Computed values

Task: estimate the r²SCAN+U result for La₁₃Ti₁₀OsO₄₂ in No. 146.
Answer: K0 168 GPa

Q: What does r²SCAN give for BaTcO₃ in No. 221?
A: The K0 is 179 GPa.

Q: What does r²SCAN give for Ti₂₄W₃₂C₃₉ in No. 166?
A: The K0 is 302 GPa.

Task: estimate the r²SCAN+U result for Mn₂TiO₆ in No. 136.
Answer: K0 241 GPa

Q: What does r²SCAN give for Fe₄Ir in No. 87?
A: The K0 is 206 GPa.

Task: estimate the r²SCAN+rVV10 result for YPtBi (yttrium platinum bismuthide) in No. 216.
Answer: K0 101 GPa

Q: What does r²SCAN give for ZrTc in No. 221?
A: The K0 is 183 GPa.

Q: What does r²SCAN give for WBe₂C₂ in No. 164?
A: The K0 is 282 GPa.